Simulation summary

| crystal | case | method | remark | result |
|---|---|---|---|---|
| gaseous Zr(iPr)Cl3 | name: trichloro(isopropyl)zirconium | G0W0@ωB97X-D3(BJ)//ωB97X-D3(BJ) | not checked against measurements | binding energy of occupied level 13 counted down from the HOMO, degenerate levels counted once 19.3 eV; binding energy of occupied level 14 counted down from the HOMO, degenerate levels counted once 22.7 eV; binding energy of occupied level 15 counted down from the HOMO, degenerate levels counted once 24.5 eV; binding energy of occupied level 16 counted down from the HOMO, degenerate levels counted once 24.9 eV; binding energy of occupied level 17 counted down from the HOMO, degenerate levels counted once 38.1 eV |
| gaseous SiF2(OSiH3) | name: difluoro(siloxo)silicon | G0W0@ωB97X-D3(BJ)//ωB97X-D3(BJ) | not checked against measurements | binding energy of occupied level 13 counted down from the HOMO, degenerate levels counted once 18.9 eV; binding energy of occupied level 14 counted down from the HOMO, degenerate levels counted once 20.5 eV; binding energy of occupied level 15 counted down from the HOMO, degenerate levels counted once 31.7 eV; binding energy of occupied level 16 counted down from the HOMO, degenerate levels counted once 37.6 eV |